formula	space group	case	theory	wire-grid polarizer extinction ratio at 193 nm [dB]	pass-axis transmittance of the wire grid at 193 nm [%]
NH4MnF3	Pnma	-	Meep, on r²SCAN+U with the gap of HSE06	0.3	95
Ca3Ga3Al	Imm2	-	Meep, on r²SCAN	10.2	25
Sn7Pd2Sr3	Cmmm	-	Meep, on r²SCAN	11.3	25
BaInAs	Pnma	-	Meep, on r²SCAN+rVV10	12.1	26
Nb2Ti3C4	C2/m	-	Meep, on r²SCAN	24.2	31
half-Heusler SnCuMg	-	gap: HSE06, wavelength: 193, period: 100, width: 30, height: 150	Meep, on PBEsol	6.6	24
CaCu2Sc2O6	I4/mmm	-	Meep, on r²SCAN+U with the gap of HSE06	33.6	26
Co21B6Sb2	Fm-3m	-	Meep, on r²SCAN	23.0	29
Li2PbGeS4	I-42m	gap: own, wavelength: 193, period: 100, width: 30, height: 150	Meep, on r²SCAN+rVV10	32.3	26
P	P6_3/mmc	-	Meep, on r²SCAN+D4 with the gap of HSE06	26.7	29
pseudowollastonite-type SrGeO3	-	gap: G0W0, wavelength: 193, period: 100, width: 30, height: 150	Meep, on r²SCAN with the gap of G₀W₀@r²SCAN	0.0	96
tetragonal V5Si3	-	-	Meep, on r²SCAN	28.0	28
bcc Fe	Im-3m	-	Meep, on r²SCAN	5.6	20
Ni3Fe2(SeO3)6·2H2O	P-1	gap: own, wavelength: 193, period: 100, width: 30, height: 150	Meep, on r²SCAN+U	30.5	31
Gd2Sn2O7	Fd-3m	-	Meep, on r²SCAN with the gap of HSE06	13.4	39
catangasite (TaGa3Ca3Si2O14)	-	-	Meep, on r²SCAN with the gap of HSE06	5.8	69